First-principles data

r²SCAN gives tetragonal CaAu2GaAl (P4/nmm, no. 129) a per-atom electron population of the occupied Al(3p) states of 2.5 and a band center ε_3p − E_F of occupied Al states of -3.32 eV.
r²SCAN predicts that tetragonal FeAu3 (P4/mmm, no. 123) has a mean atomic volume of 16.4 A^3/atom.
r²SCAN+rVV10 gives orthorhombic TlIn4Br5 (Immm, no. 71) a mean atomic volume of 35.3 A^3/atom.
r²SCAN+U predicts that monoclinic Cs5RbZnFeO5 (Cm, no. 8) has a mean atomic volume of 25.3 A^3/atom.